Simulation summary

Compound	Symmetry	System	Functional	Calculated min. direct gap [eV]
ordered Hf0.5Ti0.5SiO4	I-4m2	(001) biaxial strain, ε = +1.2%	PBEsol	2.533